Simulation summary

δ-tantalum(III) nitride (Fm-3m, No. 225), r2SCAN structure
functional: LAK + Boltzmann transport with a constant mean free path
remark: the same calculation in r2SCAN missed its lab check; the lattice has imaginary phonons at 295 K in one or more functionals
weak-field ordinary Hall coefficient at 295 K: -0.456 ×10⁻¹⁰ m³/C

the reaction SiHI2* → SiI2* + H* on Ni/Si-terminated NiSi(111)
functional: r2SCAN+rVV10//rev-vdW-DF2
remark: the same calculation in rev-vdW-DF2 missed its lab check; the surface itself rearranges; no saddle, as the path falls straight to the products
maximum energy along the proposed reaction path, relative to the adsorbed reactant: 0.05 eV

bare W(110), reaction [C4H9N]H* + HfCl4 → [C4H9N]HfCl3* + HCl at a full inhibitor layer of butylamine (bound by BuNH2 → C4H10N* + ½ H2; 6.1 per nm²), 1.48 nm² cell
functional: rev-vdW-DF2//r2SCAN+rVV10
remark: not checked against measurements; from a constrained structure, not a true saddle
ETS − E(separated reactants): 4.24 eV
activation barrier from the adsorbed state: 4.54 eV

the aqueous cleavage of the Si-C bond of SiF-CH2 at a corner of the cage Si4(CH2)6, whose other corners bear H (a cluster model of SiC) by water, 3 further explicit waters, in pure water, associative path
functional: ωB97M-V/SMD//B3LYP-D4
remark: this method missed its lab check
G(reactant complex) − G(separated reactants) at 25 °C: 21.7 kJ mol⁻¹
ΔG‡(TS1) vs. separated reactants (Si–O formation, 25 °C): 124.5 kJ mol⁻¹
Gibbs free energy of the first intermediate (adduct) relative to the separated reactants at 25 °C: 115.1 kJ mol⁻¹
Gibbs energy ΔG of the 2nd intermediate (addition complex) relative to the infinitely separated reactants at 25 °C: 151.3 kJ mol⁻¹
Gibbs energy of the third transition state relative to the separated reactants (Si-C breaks and H transfer, 25 °C): 190.1 kJ/mol
ΔG(separated reactants → product complex) at 25 °C: -57.5 kJ mol⁻¹

BPd2 (Pnnm, No. 58), r2SCAN structure, axes c < a < b
functional: LAK + Boltzmann transport with a constant relaxation time
remark: the same calculation in r2SCAN missed its lab check on Hall coefficients for a constant mean free path; so anisotropic that a polycrystal's value can lie far from the mean
ordinary Hall coefficient for B ∥ a and ωcτ ≪ 1 at 295 K (RH < 0 for electrons): 1.84 ×10⁻¹⁰ m³/C
ordinary Hall coefficient for B ∥ b and ωcτ ≪ 1 at 295 K (RH < 0 for electrons): -0.212 ×10⁻¹⁰ m³/C
ordinary part of the weak-field Hall coefficient at 295 K for H//c (RH < 0 if electron-like): 1.08 ×10⁻¹⁰ m³/C
directional mean of the ordinary Hall coefficient for ωcτ ≪ 1 at 295 K (RH < 0 for electrons): 0.904 ×10⁻¹⁰ m³/C

gas-phase reaction VF3 → VF2 + F
functional: ωB97M(2)//PBE0-D3(BJ)
enthalpy of bond dissociation at 298 K: 502.6 kJ mol⁻¹

an adatom of O on free-standing monolayer ZrNCl (β)
functional: dielectric-dependent range-separated hybrid r2SCAN
remark: the same atoms are lower as another defect; one charge is never the lowest in HSE06 (negative U); such values missed their lab check
(-/0) defect level above the top of the valence band: 3.18 eV
(-/0) defect level below the bottom of the conduction band: 0.70 eV
defect level ε(0/-1) with respect to the vacuum level: -4.79 eV

amorphous InGaZnO4, O atom (neighbours Zn at 1.98 Å (which has 4 O), In at 2.08 Å (5 O), In at 2.13 Å (4 O), Ga at 2.32 Å (4 O); 2.23 Å from the defect) at an O vacancy (charge 0; the missing O was bonded to 1 In, 2 Ga and 1 Zn; nearest metals Ga at 1.5 Å, Ga at 1.7 Å, Zn at 2.2 Å, In at 2.4 Å and Ga at 3.5 Å)
functional: LAK with a full core hole on r2SCAN geometries
remark: such values missed their lab check; a learned potential made the glass
shift in the O K-edge absorption threshold with respect to the same atom without the defect: -0.15 eV
O K-edge XANES centroid shift (same atom, with defect minus without): -0.14 eV